According to DFT-r2SCAN, La₃TiBi₅ intermetallic (P6₃/mcm) (geometry optimized at the r²SCAN level) (remark: without dispersion, so weakly bound layers or chains may lie too far apart) has a ballistic conductance per area (across the (0001) plane) of 0.291 ×10¹⁵ S/m², a ballistic conductance per area (across the (10-10) plane) of 0.132 ×10¹⁵ S/m², a ballistic conductance per area (across the (11-20) plane) of 0.133 ×10¹⁵ S/m² and a ballistic conductance per area (across the (10-11) plane) of 0.260 ×10¹⁵ S/m².
At the HSE06 (partly with r²SCAN force constants) + T-matrix and Boltzmann transport level, a substitutional H impurity at the N site in cubic BN (q = +2, defect density 1×10²⁰ cm⁻³, without phonon-carrier scattering) (remark: the same calculation in r2SCAN missed its lab check on dopants that give free carriers; the defect's scattering is probably a little low; from a small supercell, whose images affect the defect strongly; rough, as a distortion around the defect is nearly unstable) shows a lattice thermal conductivity at 200 K of 667 W/(m K), a lattice thermal conductivity at 400 K of 306 W/(m K) and a lattice thermal conductivity at 600 K of 252 W/(m K).
At the ωB97M-V/C-PCM//B3LYP-D4 level, Si-O bond breaking by HF in the water-solvated Si(CH₃)(OH)₂-OSiH₃ cluster model of a low-permittivity organosilicate (explicit solvation by 3 further H2O, 1 mol dm⁻³ etchant, by an associative mechanism) (remark: this method missed its lab check) shows a Gibbs energy barrier at 25 °C (largest rise from the reactants or any minimum reached first) of 76.5 kJ/mol and a log10 of the Eyring rate per bond in s⁻¹ (25 °C, 1 mol/L of etchant) of -0.6.
According to HSE06 on r²SCAN geometries, a Zn atom (bonded to 4 O at 1.97 to 2.06 Å) in amorphous-phase InGaZnO₄ (pristine, quenched model 2) (remark: such values missed their lab check; a learned potential made the glass) has a quadrupole coupling C_Q of ⁶⁷Zn of -20.3 MHz.